{"formula": "Ti3Pt3Al2", "sg": "P63/mcm", "xc": "r2SCAN", "density [g cm⁻³]": 10.29, "energy above the lowest-energy combination of other phases [meV/atom]": 31, "E_coh [eV/atom]": 5.75, "electronic DOS g(E_F) [per eV per atom]": 0.48}
{"formula": "SiH4O", "sg": "No. 9", "xc": "r²SCAN+D4", "density [g cm⁻³]": 1.21, "energy above the lowest-energy combination of other phases [meV/atom]": 172}
{"formula": "Si2H4Cl3", "sg": "P1", "xc": "r²SCAN+D4", "density [g cm⁻³]": 1.60}
{"formula": "Ca2Rh3As", "sg": "R-3m", "xc": "r2SCAN", "density [g cm⁻³]": 7.34, "E_coh [eV/atom]": 4.63, "electronic DOS g(E_F) [per eV per atom]": 0.483}
{"formula": "Nb3W17 intermetallic", "sg": "No. 160", "xc": "r2SCAN", "density [g cm⁻³]": 17.52, "energy above the lowest-energy combination of other phases [meV/atom]": -5, "E_coh [eV/atom]": 7.78, "electronic DOS g(E_F) [per eV per atom]": 0.33}
{"formula": "zircon-type DyAsO4", "xc": "PBE", "density [g cm⁻³]": 6.18, "energy above the lowest-energy combination of other phases [meV/atom]": -190}
{"formula": "manganese platinum fluoride (MnPtF6)", "sg": "No. 225", "xc": "r²SCAN+U", "density [g cm⁻³]": 4.71, "energy above the lowest-energy combination of other phases [meV/atom]": 33, "experimental value": "MnPtF6 (LiSbF6 type, R-3): density = 5.64 g/cm³ (powder)"}
{"formula": "cerium cobalt arsenide (CeCo5As3)", "sg": "No. 63", "xc": "PBE", "density [g cm⁻³]": 8.44, "energy above the lowest-energy combination of other phases [meV/atom]": 40, "E_coh [eV/atom]": 4.72, "electronic DOS g(E_F) [per eV per atom]": 0.99}
{"formula": "LaCo2B2", "sg": "I4/mmm", "xc": "r2SCAN", "density [g cm⁻³]": 7.01, "energy above the lowest-energy combination of other phases [meV/atom]": -56, "E_coh [eV/atom]": 5.59, "electronic DOS g(E_F) [per eV per atom]": 0.40}
{"formula": "MoSeI", "sg": "No. 216", "xc": "r²SCAN+rVV10", "density [g cm⁻³]": 6.87, "energy above the lowest-energy combination of other phases [meV/atom]": -5, "E_coh [eV/atom]": 3.99}
{"formula": "perovskite VCdO3", "sg": "No. 62", "xc": "r2SCAN", "density [g cm⁻³]": 6.65, "E_coh [eV/atom]": 4.94, "electronic DOS g(E_F) [per eV per atom]": 0.257}
{"formula": "H3OCl5", "sg": "No. 8", "xc": "r²SCAN+D4", "density [g cm⁻³]": 1.95, "energy above the lowest-energy combination of other phases [meV/atom]": 43}
{"formula": "NiK3SiO5", "sg": "No. 12", "xc": "r2SCAN", "density [g cm⁻³]": 2.65, "energy above the lowest-energy combination of other phases [meV/atom]": 39, "E_coh [eV/atom]": 4.63}
{"formula": "KO", "sg": "Immm", "xc": "PBE", "density [g cm⁻³]": 2.30, "energy above the lowest-energy combination of other phases [meV/atom]": -77, "E_coh [eV/atom]": 3.05, "experimental value": "KO (Cmce): density = 2.4 g/cm³"}
{"formula": "V3Pt", "sg": "Pm-3m", "case": "no spin", "xc": "r2SCAN", "density [g cm⁻³]": 10.46, "E_coh [eV/atom]": 5.19, "electronic DOS g(E_F) [per eV per atom]": 1.622}
{"formula": "CuCd2P2O8", "sg": "No. 2", "xc": "r2SCAN", "density [g cm⁻³]": 4.83, "energy above the lowest-energy combination of other phases [meV/atom]": -20, "E_coh [eV/atom]": 4.67}